DFT results

Calculations on a neutral S interstitial (Sᵢ) in K₂AgVS₄ in #15 (32-atom cell) with DFT (PBEsol) (remark: doubtful: it relaxed to a cell whose proportions differ from the given one's by over 8%) yield a calculated largest gap near EF of 0.901 eV and a calculated energy separation between the highest filled and lowest empty states of 0.901 eV.